{"compound": "ZrCoBC", "space_group": "P4/nmm", "method": "r²SCAN", "bulk modulus [GPa]": 243}
{"compound": "Ho₂CoGa₈", "space_group": "P4/mmm", "method": "r²SCAN", "shortest Co–Ga distance [Å]": 2.45, "Ga–Ga nearest-neighbor distance [Å]": 2.54, "shortest Ho–Ga distance [Å]": 2.95}
{"compound": "La5Ni2Si", "space_group": "I4/mcm", "method": "r²SCAN", "Fermi-level density of states [per eV per atom]": 0.73}
{"compound": "ordered Rb₀.₅K₀.₅LiSe", "space_group": "P4mm", "method": "r²SCAN+rVV10", "shortest Li–Se distance [Å]": 2.64, "shortest K–Li distance [Å]": 3.33, "shortest Rb–Li distance [Å]": 3.40}